Simulation summary

| crystal | symmetry | case | theory | remark | result |
|---|---|---|---|---|---|
| Ti-Pt-Sn compound TiPt6Sn | P4/mmm | In-on-Sn substitution (In_Sn), substituted fraction x = 1/4 | HSE06 | doubtful: it includes the strain energy of another functional's geometry | substitution energy -0.33 eV |
| Rh2Ni2AsP | P4mm | Cu-on-Rh substitution (Cu_Rh) (next to 1 P), substituted fraction x = 1/8 | rVV10 | - | substitution energy 1.52 eV |
| iron(II) diphosphate | - | (010) slab, ≈12 Å thick, Fe → Co substitution at the outermost Fe sites | r2SCAN | - | electron affinity 4.25 eV |
| Mg-La-Cu compound MgLaCu2 | P63/mmc | - | r2SCAN+SOC | doubtful: it includes the strain energy of another functional's geometry | formation energy -0.15 eV/atom |
| Sr3CaRh2Ag2N2 | Fmmm | - | HSE06 | - | calculated band gap 0.00 eV |
| Ba2CdTe3 | Pnma | neutral Cd vacancy, 48-atom cell | r2SCAN+D3(BJ)-ATM | - | net spin moment of the cell 2 μB; largest spin moment on one atom 0.616 μB |
| LiHg2TlS4 (lithium mercury thallium sulfide) | I-42m | - | TASK | - | calculated widest gap near the Fermi level 1.329 eV; calculated gap between filled and empty levels 1.329 eV |
| PdNi3B2 | Fmm2 | - | r2SCAN | - | density of states within about 0.2 eV of the Fermi level 0.549 states/eV per atom |
| MgCd3Te4 (magnesium cadmium telluride) | Cm | (010) face, 6.9 Å slab | PET-MAD-S 1.6 (machine-learned potential) | - | surface energy 0.30 J/m2 |
| Pd8AgTe2 (palladium silver telluride) | C2/m | - | PBEsol | - | volume 16.2 Å³/atom |
| Zr3RhN (zirconium rhodium nitride) | Cmcm | - | r2SCAN | - | density of states within about 0.2 eV of the Fermi level 0.542 states/eV per atom |
| (111) molybdenum(IV) oxide surface | Fm-3m | 8.5 Å slab | r2SCAN+D3(BJ)-ATM | - | net magnetic moment 0.67 μB/atom |
| barium silicide | Pnma | Pd-on-Si substitution (Pd_Si) (site 3 of 3), substituted fraction x = 1/16 | LDA | doubtful: it includes the strain energy of another functional's geometry | substitution energy 0.52 eV |
| Pt3Te8 (platinum telluride) | R-3 | (0001) face, 7.2 Å slab | r2SCAN+SOC | doubtful: it includes the strain energy of another functional's geometry | surface energy 0.35 J/m2 |
| rock-salt GaAs | Fm-3m | - | PBEsol | - | density of states within about 0.4 eV of the Fermi level 0.486 states/eV per atom |
| Fe-Co-Ni compound Fe2CoNi3 | P-3m1 | - | LDA | - | net magnetic moment 1.33 μB/atom |
| Au4In3Sn3Sb2 (gold indium tin antimonide) | Cm | - | vdW-DF-C09 | - | density of states within about 0.4 eV of the Fermi level 0.400 states/eV per atom |
| Al2PSb | I-42d | Sn-on-Sb substitution (Sn_Sb), substituted fraction x = 1/16 | RS-DDH | - | calculated widest gap near the Fermi level 0.977 eV; net spin moment of the cell 1 μB; largest spin moment on one atom 0.152 μB |
| Ti3FeS6 | P-31c | neutral Fe vacancy, 40-atom cell, from the pure elements | MACE-MPA-0 (machine-learned potential) | - | formation energy 0.75 eV |
| CdHg3Zn3Te7 (cadmium mercury zinc telluride) | R3m | neutral antisite Hg on the Zn sublattice (Hg_Zn) (site 3 of 3), 42-atom host supercell, chemical potentials taken from the elemental phases | r2SCAN | - | formation energy 0.64 eV |
| Ta2WB2 (tantalum tungsten boride) | - | (100) slab, thickness ≈ 12 Å, indices referred to the ordered cell, Nb substituted for the outermost Ta | HSE12s | - | work function 4.04 eV |
| La5In2As (lanthanum indium arsenide) | I4/mcm | Ge-on-As substitution (Ge_As), substituted fraction x = 1/4 | MACE-MPA-0 (machine-learned potential) | - | substitution energy 0.91 eV |
| Ta2AlC MAX phase | P63/mmc | Pb-on-Ta substitution (Pb_Ta), substituted fraction x = 1/16 | r2SCAN+SOC | - | density of states within about 0.4 eV of the Fermi level 0.331 states/eV per atom |
| Ag-Cu-In compound Ag2Cu3In | Cm | (010) face, 4.6 Å slab | LDA | - | density of states within about 0.2 eV of the Fermi level 0.327 states/eV per atom |
| Cu-Ag-Pd-Sn compound Cu3Ag6Pd3Sn4 | Cm | - | r2SCAN+rVV10 | doubtful: it includes the strain energy of another functional's geometry | energy of mixing from Cu3Ag3Sn2 and Ag3Pd3Sn2 in the Pmm2 structure -14.01 meV/atom |
| SrAuSbSe3 | P21/m | neutral Sb-site vacancy (V_Sb), 24-atom host supercell, chemical potentials taken from the elemental phases | HSE06 | doubtful: it includes the strain energy of another functional's geometry | formation energy 2.35 eV |
| Ni-Sn-Bi compound NiSnBi | R-3m | (11-20) face, 4.2 Å slab | r2SCAN | - | mean distance to the nearest neighbour 2.548 Å; distance between the film's outermost nuclei 2.960 Å; shortest distance between two atoms 2.511 Å |
| In3Ga2AlN3As3 | Cm | - | r2SCAN | - | volume 18.7 Å³/atom |
| Pd-Al compound Pd2Al | - | (001) slab, ≈15 Å thick, Pd → Au substitution at the outermost Pd sites | LDA (VWN) | doubtful | density of states within about 0.2 eV of the Fermi level 0.357 states/eV per atom |
| Ca3SnF2 (calcium tin fluoride) | Cmcm | - | HSE06 | - | calculated widest gap near the Fermi level 1.455 eV; calculated gap between filled and empty levels 1.455 eV |
| YbPdPb | P-62m | (10-10) surface, 6.8 Å film | BEEF-vdW | - | work function 3.50 eV |
| Ta2VN3 (tantalum vanadium nitride) | P-6m2 | - | PBEsol | - | density of states within about 0.4 eV of the Fermi level 0.133 states/eV per atom |